DFT results

crystal & symmetry & case & functional & remark & result \\
\hline
ordered La$_{3}$In$_{0.75}$Al$_{0.25}$ & P4/mmm & - & r2SCAN & - & unit-cell edge length a 5.047 Å; lattice constant c 20.25 Å; ρ$_{calc}$ 6.562 g/cc; average nearest-neighbor distance ⟨d$_{NN}$⟩ 3.550 Å \\
VSnS3Se & Ima2 & -2% biaxial strain in the (001) plane & r2SCAN & - & net spin moment 0.2 Bohr magnetons per atom \\
Pb$_{3}$SnSeTe$_{2}$S & C2 & - & r2SCAN & doubtful: the cells may differ in a second way, such as a distortion that only some of them made, so their differences needn't come from the stated change & energy relative to the Pmm2 ordering with 46% unlike pairs -5.069 meV per atom \\
ZrSnSi$_{6}$C$_{4}$Ge$_{4}$ & Amm2 & - & optB86b-vdW & doubtful: it includes the strain energy of another functional's geometry & formation energy from the elements 0.2 eV/atom \\
Ca$_{2}$MnS$_{3}$ & C2/m & at 6 GPa & r2SCAN & doubtful & hole effective mass m$_{h}$* harmonically averaged over directions 0.969 m_e \\
Ti$_{2}$CoRuSi$_{2}$ & R3m & - & HISS & - & electronic DOS in a window of about ±0.2 eV centered on the Fermi energy 0.408 states/eV per atom \\
Pb$_{2}$Sn$_{2}$MgS$_{5}$ & R3m & - & HSE06 & - & calculated minimum direct band gap 0.587 eV \\
LaCN$_{2}$Cl & P2$_{1}$/m & -3.6% biaxial strain in the (001) plane & revTPSS & - & conduction-band effective mass 1.27 m_e \\